## Mg₂MoO₄Br₂ (P4₂/mmc)
PBE results
calculated band gap: 3.69 eV

## mercury dibromide (Pbca)
r2SCAN+D4 results
magnetic moment: 0.00 Bohr magnetons per atom

## ordered PbGe₀.₅Si₀.₅O₃ (P1̄)
r2SCAN results
magnetic moment: 0.00 Bohr magnetons per atom

## PaFe2P2 (I4/mmm)
r2SCAN results
mean atomic volume: 13.7 Å3/atom

## PaPtGe (P6₃mc)
r2SCAN results
maximum magnetic moment on an individual atom: 0.81 μ_B
spontaneous magnetization: 0.00 T
absolute spin polarisation at the Fermi level: 0.0 %
ferromagnetic stabilization energy relative to the lowest competing magnetic order: -8.6 meV per magnetic atom

## LaPdZn₄Ge₂ (P4/mmm)
r2SCAN results
incompressibility: 88 GPa

## KBCl4 (Cmc21)
PBE results
calculated band gap: 5.57 eV

## CsPdIO₅ (Imma)
r2SCAN+rVV10 results
magnetic moment: 0.00 Bohr magnetons per atom

## ScVAs (I4/mmm)
r2SCAN results
mean atomic volume: 16.5 Å3/atom

## NaTaO3 (Im-3)
r2SCAN results
magnetic moment: 0.00 Bohr magnetons per atom

## Be₄PO₂N₃ (Cmc2₁)
r2SCAN results
magnetic moment: 0.00 Bohr magnetons per atom

## Cu₄SnP₁₀ (R3m)
HSE06 results
calculated minimum direct band gap: 1.49 eV